HSE06 run on monoclinic silver mercury sulfide (AgHgS) in C2/m, #12 finished: calculated band gap = 1.71 eV
HSE06+D3 run on orthorhombic cesium lead bromide (CsPbBr3) in Pnma, #62 finished: net magnetization = 0.00 μ_B/atom
r2SCAN+rVV10 run on ScIn3S6 in R3 finished: ρ = 4.43 g/cm^3, ΔE vs. competing phases = 29 meV per atom, cohesive energy = 4.17 eV atom⁻¹
r2SCAN+U run on monoclinic Ca3Fe2Si4O14 in P21/c, #14 finished: formation energy = -2.88 eV atom⁻¹
r2SCAN run on Ca5Pd2Bi in I4/mcm, (001) surface (remark: on the Bi side of (001), with the saddle 0.48 eV below the gas) finished: kinetic barrier to dissociative adsorption of H2S gas with the r2SCAN meta-GGA = 0.00 eV
r2SCAN run on orthorhombic lead iridium oxide (Pb2IrO6) in Pnnm, #58, neutral V_O finished: change in total cell magnetization due to one vacancy = 0.10 μ_B
r2SCAN run on CrV15Si8O56 in P1 finished: cell volume per atom = 13.5 Å^3/atom
BEEF-vdW run on orthorhombic Cu7Ag intermetallic in Pmmm, #47 finished: net magnetization = 0.00 μ_B/atom
r2SCAN run on tetragonal vanadium tungsten oxide (VW2O6) in P42/mnm, #136 finished: shear modulus = 129 GPa, elastic modulus = 332 GPa
r2SCAN+U, scaled to measurement run on monoclinic calcium titanium oxide (Ca2Ti3O8) in C2/m, #12 finished: r²SCAN+U emission energy Eem of Mn²⁺ = 1.81 eV
r2SCAN+U+rVV10 run on monoclinic CrICl2 in C2/m, #12 finished: ρ = 3.92 g/cm^3, ΔE vs. competing phases = 9 meV per atom
r2SCAN+rVV10 run on eta-Zr4Cu2O finished: maximum local magnetic moment = 0.14 μ_B, saturation magnetization = 0.12 T, absolute spin polarisation at the Fermi level = 13 %, ferromagnetic stabilization energy relative to the lowest competing magnetic order = 15 meV per magnetic atom
r2SCAN run on cubic LiCa4B3N6 in Im-3m, #229 finished: bulk modulus = 92 GPa
r2SCAN run on Zr2MnFe3 in P63/mmc finished: formation energy = -0.17 eV atom⁻¹
RPBE run on monoclinic Er2CO in C2/c, #15 finished: RPBE-calculated hydrogen adsorption energy ΔE_H* = -0.65 eV
PBEsol run on hexagonal hafnium silicide (Hf5Si3) in P63/mcm, #193, compare: mixture finished: PBEsol equilibrium volume = 18.00 Å^3/atom, PBEsol formation energy = -0.806 eV atom⁻¹ [lab value: formation enthalpy -133.5 kcal/mol, or -0.7236 eV/atom (298 K)]